At the DFT (PBEsol) level, MnSc2S2Se2 in P1 shows a polycrystalline shear modulus in the Voigt-Reuss-Hill approximation of 7.60 GPa, a VRH Young's modulus of 20.70 GPa, a largest local magnetic moment (spin contribution) of 4.014 μB, a ν (Hill average) of 0.362, a longitudinal wave velocity of the polycrystalline aggregate of 3.210 km s⁻¹ and a speed of sound (shear waves, polycrystal) of 1.492 km s⁻¹.
At the DFT (PBEsol) level, Ba₃Mg₃AsN₂H₃ in R3 shows a polycrystalline shear modulus in the Voigt-Reuss-Hill approximation of 26.11 GPa, a VRH Young's modulus of 65.37 GPa, an elastic stiffness coefficient c11 of 92.94 GPa, an elastic stiffness coefficient c12 of 36.07 GPa and an elastic stiffness coefficient c13 of 29.44 GPa.
At the PET-OMat-S+D3(BJ) (machine-learned potential) level, CsKAgSb in Ama2 shows a polycrystalline shear modulus in the Voigt-Reuss-Hill approximation of 8.67 GPa, a VRH Young's modulus of 22.26 GPa, a highest Gamma-point phonon wavenumber of the calculated cell of 189.0 cm^-1, an enthalpy of mixing ΔH_mix from the Cmcm end members K₂AgSb and Cs₂AgSb of 21.07 meV atom⁻¹, a ν (Hill average) of 0.283 and a longitudinal wave velocity of the polycrystalline aggregate of 2.538 km s⁻¹.
At the PET-OMat-S (machine-learned potential) level, Y₂RuCoZn in Imm2 shows a polycrystalline shear modulus in the Voigt-Reuss-Hill approximation of 29.17 GPa, a VRH Young's modulus of 79.02 GPa, a ν (Hill average) of 0.354, a longitudinal wave velocity of the polycrystalline aggregate of 4.315 km s⁻¹, a speed of sound (shear waves, polycrystal) of 2.050 km s⁻¹ and a Debye temperature from elastic constants of 256.0 K.
According to EAM (force field), CoCuPt₈ in Cmmm has a polycrystalline shear modulus in the Voigt-Reuss-Hill approximation of 67.67 GPa, a VRH Young's modulus of 186.6 GPa, a highest Gamma-point phonon wavenumber of the calculated cell of 226.2 cm^-1, an enthalpy of mixing ΔH_mix from the I4/mmm end members CoPt₄ and CuPt₄ of 0.185 meV atom⁻¹, a ν (Hill average) of 0.379 and a longitudinal wave velocity of the polycrystalline aggregate of 4.191 km s⁻¹.
At the DFT (PBEsol) level, Cu₂CdSnS₂Te₂ in C2 shows a polycrystalline shear modulus in the Voigt-Reuss-Hill approximation of 21.87 GPa, a VRH Young's modulus of 58.63 GPa, a highest Gamma-point phonon wavenumber of the calculated cell of 304.1 cm^-1, a ν (Hill average) of 0.341, a longitudinal wave velocity of the polycrystalline aggregate of 3.988 km s⁻¹ and a speed of sound (shear waves, polycrystal) of 1.960 km s⁻¹.
According to PET-OMat-S (machine-learned potential), TiAu₃ in P4/mmm has a polycrystalline shear modulus in the Voigt-Reuss-Hill approximation of 30.74 GPa, a VRH Young's modulus of 85.76 GPa, an elastic stiffness coefficient c11 of 164.2 GPa, an elastic stiffness coefficient c12 of 119.2 GPa, an elastic stiffness coefficient c13 of 121.7 GPa and an elastic stiffness coefficient c33 of 169.7 GPa.
According to DFT (PBEsol), GaBP₂ in P3m1 has a polycrystalline shear modulus in the Voigt-Reuss-Hill approximation of 81.76 GPa, a VRH Young's modulus of 197.1 GPa, an elastic stiffness coefficient c11 of 218.0 GPa, an elastic stiffness coefficient c12 of 51.93 GPa and an elastic stiffness coefficient c13 of 40.64 GPa.
At the MACE-MPA-0 (machine-learned potential) level, Na₆O₂S in P3̄1m shows a polycrystalline shear modulus in the Voigt-Reuss-Hill approximation of 14.43 GPa, a VRH Young's modulus of 36.50 GPa, an elastic stiffness coefficient c11 of 54.94 GPa, an elastic stiffness coefficient c12 of 22.29 GPa, an elastic stiffness coefficient c13 of 16.54 GPa and an elastic stiffness coefficient c33 of 28.08 GPa.
According to DFT (PBEsol), LaYCu2O4 in P-6m2 (2 + 2 superlattice) has a polycrystalline shear modulus in the Voigt-Reuss-Hill approximation of 28.16 GPa, a VRH Young's modulus of 78.24 GPa and a ν (Hill average) of 0.389.
At the MACE-MPA-0 (machine-learned potential) level, Hf₄Sn₂Bi₃Sb₃ in Fmm2 shows a polycrystalline shear modulus in the Voigt-Reuss-Hill approximation of 36.17 GPa, a VRH Young's modulus of 95.13 GPa, a highest Gamma-point phonon wavenumber of the calculated cell of 173.6 cm^-1, an enthalpy of mixing ΔH_mix from the P4̄m2 end members Hf₂SnSb₃ and Hf₂SnBi₃ of 33.86 meV atom⁻¹, a ν (Hill average) of 0.315 and a longitudinal wave velocity of the polycrystalline aggregate of 3.523 km s⁻¹.
At the DFT (PBEsol) level, In₆P₄SbAs in Cm shows a polycrystalline shear modulus in the Voigt-Reuss-Hill approximation of 28.13 GPa, a VRH Young's modulus of 72.82 GPa, a highest Gamma-point phonon wavenumber of the calculated cell of 318.4 cm^-1, an enthalpy of mixing ΔH_mix from the Cm end members In₃P₂As and In₃P₂Sb of 2.295 meV atom⁻¹, a ν (Hill average) of 0.294 and a Vickers hardness H_V from an empirical formula of 4.248 GPa.
According to DFT (PBEsol), ordered Sr₀.₅Ca₀.₅O in P4/nmm (superlattice, 2/2 stacking) has a polycrystalline shear modulus in the Voigt-Reuss-Hill approximation of 69.94 GPa, a VRH Young's modulus of 171.2 GPa, a ν (Hill average) of 0.224, a longitudinal wave velocity of the polycrystalline aggregate of 6.749 km s⁻¹, a speed of sound (shear waves, polycrystal) of 4.024 km s⁻¹ and a Debye temperature from elastic constants of 533.6 K.
At the PET-OMAD-S (machine-learned potential) level, Zr₃Pt₂RuZn₃ in P6̄2m shows a polycrystalline shear modulus in the Voigt-Reuss-Hill approximation of 55.12 GPa, a VRH Young's modulus of 147.5 GPa, an elastic stiffness coefficient c11 of 239.5 GPa, an elastic stiffness coefficient c12 of 137.6 GPa, an elastic stiffness coefficient c13 of 122.4 GPa and an elastic stiffness coefficient c33 of 163.6 GPa.
According to SevenNet-l3i5 (machine-learned potential), Ca3CuSn2 in P4/mmm has a polycrystalline shear modulus in the Voigt-Reuss-Hill approximation of 11.51 GPa, a VRH Young's modulus of 31.34 GPa, an elastic stiffness coefficient c11 of 54.80 GPa, an elastic stiffness coefficient c12 of 18.65 GPa, an elastic stiffness coefficient c13 of 36.62 GPa and an elastic stiffness coefficient c33 of 52.41 GPa.
According to PET-OMat-S (machine-learned potential), ordered Mg₀.₁₂₅Zn₀.₈₇₅S₀.₅Se₀.₅ in P3m1 has a polycrystalline shear modulus in the Voigt-Reuss-Hill approximation of 28.21 GPa, a VRH Young's modulus of 73.15 GPa, an elastic stiffness coefficient c11 of 99.82 GPa, an elastic stiffness coefficient c12 of 43.84 GPa, an elastic stiffness coefficient c13 of 34.02 GPa and an elastic stiffness coefficient c33 of 115.7 GPa.